DFT-PBE run on InAl2GaO6 (R3) (remark: doubtful: it includes the strain energy of another functional's geometry) finished: formation energy = -2.24 eV per atom
DFT (LDA) run on SnSi2CGe2 (Imm2) finished: formation energy = 0.39 eV per atom
DFT-PBEsol run on WC (P6_3/mmc) (remark: doubtful: it includes the strain energy of another functional's geometry) finished: formation energy = -0.06 eV per atom; vs observed: WC (P-6m2): formation enthalpy = -8.9 kcal/mol (298 K)
DFT (LDA) run on MoPI (P63mc) (remark: doubtful: it includes the strain energy of another functional's geometry) finished: formation energy = -0.22 eV per atom
PBE+D3 run on AuAlSe2 (Pmn2_1) (remark: doubtful: it includes the strain energy of another functional's geometry) finished: formation energy = -0.40 eV per atom
DFT (r2SCAN) run on Nb2VSi6 (C222) (remark: doubtful: it includes the strain energy of another functional's geometry) finished: formation energy = -0.49 eV per atom
PET-OMat-S (machine-learned potential) run on HfTiSi2Ge2 (P2) finished: formation energy = -0.44 eV per atom
PET-MAD-S 1.6 (machine-learned potential) run on SnSi2 (Imm2) finished: formation energy = 0.13 eV per atom
SevenNet-0+D3(BJ) (machine-learned potential) run on ordered Ge0.5Si0.5O2 (C2) finished: formation energy = -2.25 eV per atom
optB86b-vdW run on GeBi2Te4 (R-3m) finished: formation energy = -0.20 eV per atom; vs observed: formation enthalpy = -114 kJ/mol
DFT (r2SCAN) run on Li2TaNbO6 (R3) finished: formation energy = -2.92 eV per atom
PET-OMat-S (machine-learned potential) run on MgZrNi2In (Cmmm) finished: formation energy = -0.31 eV per atom
DFT-PBE run on MnFeCo2 (Imm2) (remark: doubtful: it includes the strain energy of another functional's geometry) finished: formation energy = 0.01 eV per atom
SevenNet-l3i5 (machine-learned potential) run on ordered PtSe0.75S1.25, ultrathin sheet finished: formation energy = -0.36 eV per atom
DFT (LDA) run on Al2Ga2As3Sb (Pmm2) (remark: doubtful: it includes the strain energy of another functional's geometry) finished: formation energy = -0.33 eV per atom
MACE-MPA-0 (machine-learned potential) run on Sr2HfZrS5O (Cm) finished: formation energy = -2.02 eV per atom
MACE-MPA-0 (machine-learned potential) run on Ti2PtNiSi2 (Pmc21) finished: formation energy = -0.93 eV per atom
PET-OMat-S (machine-learned potential) run on ordered Mg0.5Zn0.5Se (P6_3mc) finished: formation energy = -0.97 eV per atom
DFT-PBE run on Mg2ZnSi3N6 (Cm) finished: formation energy = -0.69 eV per atom
DFT-PBE run on ordered Si0.25Ge0.75O2 (P3) finished: formation energy = -1.85 eV per atom
DFT-PBEsol run on Mg6SiSn2 (Immm) finished: formation energy = -0.19 eV per atom
DFT (r2SCAN) run on In2GaAl2AsSb4 (C2) finished: formation energy = -0.27 eV per atom
SCAN run on InGaSbP (I212121) (remark: doubtful: it includes the strain energy of another functional's geometry) finished: formation energy = -0.23 eV per atom
DFT-PBE run on Na2TaNbO6 (C2) finished: formation energy = -2.56 eV per atom